Simulation summary

We ran hybrid DFT (HSE06) on Ti substituting for Ir in NbIr3 (Pm-3m) (1 in 24) and found that its mean density of states in a window of roughly ±0.4 eV centred on E_F is 0.301 states/eV per atom.
When K3NbO2SeS (Cm) is calculated with DFT (PBEsol), the B_0 is 15 GPa.